indium antimonide-I (110) surface, 11.7 Å thick film / revPBE (remark: doubtful: it includes the strain energy of another functional's geometry) / surface energy γ 0.29 J m⁻²
hcp titanium, neutral vacancy, 36-atom supercell, elemental reference states / DFT-PBE / ΔEf 2.10 eV [observed: Ti (P63/mmc): vacancy formation energy 1.27 eV]
Ta3Nb3CN2 in No. 143 / DFT-PBE (remark: doubtful: it includes the strain energy of another functional's geometry) / heat of formation -0.94 eV/atom
ordered In0.5Ga0.5Se in No. 6 / PBE+D3(BJ) / calculated band gap Eg 0.43 eV
TiTaCN in No. 160 / optB86b-vdW / average DOS within approximately ±0.4 eV of the Fermi level 0.333 states/eV per atom
zirconium germanate in No. 22 / HSE06@PBE / calculated band gap Eg 4.66 eV
In in Im-3m, (001) surface, 5.6 Å film / r2SCAN+D4 / surface energy γ 0.54 J m⁻² [observed: In (I4/mmm): mean surface energy 0.674 J/m² (high temperature, near melting point)]
paraelectric lithium tantalate / DFT-r2SCAN / unit-cell parameter a 5.187 Å / lattice constant c 13.70 Å / density 7.364 g cm⁻³ / nearest-neighbor distance averaged over all atoms 1.968 Å / average bond length from Li to its 3 closest atoms 1.963 Å [observed: a = 5.22, c = 13.763 Å (trigonal); LiTaO3 (R3c): density 7.454 g/cm³]
B2 HfCo (110) surface, 13.4 Å thick film / DFT-PBE / magnetization M 0.22 μ_B/atom
alpha-strontium (001) surface, 15.0 Å thick film / RPBE / WF 2.42 eV [observed: Sr (Fm-3m): work function 2.7 eV (photoelectric)]
ordered Mg0.5Cd0.25Zn0.25S in No. 6 / WC (remark: doubtful: it includes the strain energy of another functional's geometry) / heat of formation -1.06 eV/atom
Pb3ZrTi2O9 in No. 8, neutral titanium vacancy (6-fold site), 30-atom supercell, elemental reference states / DFT-PBEsol / ΔEf 12.13 eV